Computed values

[r2SCAN] W (Im-3m), calcium diffusion by exchange with a vacancy, on W's site, paired with a vacancy of W: Bader charge of Ca (in the lowest state) = 1.12 e, magnetic moment of Ca (in the lowest state) = 0 μB, relaxation volume (in the lowest state) = 0.8 Å³, shortest Ca-W distance (in the lowest state) = 2.76 Å